Computed values

| compound | space group | experiment | method | shear modulus [GPa] | Young's modulus [GPa] |
|---|---|---|---|---|---|
| SnTi3N | Pm-3m | - | r2SCAN | 75 | 193 |
| SrSHI | P6_3mc | - | r2SCAN+rVV10 | 8 | 22 |
| ZnK2O2 | Ibam | - | r2SCAN | 15 | 40 |
| Ag4NaF5 | I4/m | - | r2SCAN+rVV10 | 16 | 45 |
| CaAl2Si2 | P-3m1 | - | r2SCAN | 47.4 | 115 |
| MoTiB2 | Amm2 | - | r2SCAN | 226 | 533 |
| Al4HfC4 | P-3m1 | - | r2SCAN | 143 | 342 |
| MnP-type NiSi | Pnma | NiSi (Pnma): Young's modulus = 132 GPa (average for polycrystalline thin film) | r2SCAN | 92 | 236 |
| Sn6Mn6Ca | P6/mmm | - | r2SCAN | 47 | 111 |
| Nb3AlC | Cmcm | - | r2SCAN | 104 | 266 |
| Zr2IrAl3 | R-3m | - | r2SCAN | 99 | 245 |
| Ruddlesden-Popper Cr2Sr3O7 | I4/mmm | - | r2SCAN+U | 82 | 207 |
| AlGa2N3 | Cmc2_1 | - | r2SCAN | 120 | 300 |
| Ra3Ge4P6 | P2_1/m | - | r2SCAN | 30 | 73.7 |
| SrBiMnFeO6 | R3 | - | r2SCAN | 77 | 199 |
| PbSiTe3 | P-31m | - | r2SCAN+rVV10 | 5 | 14 |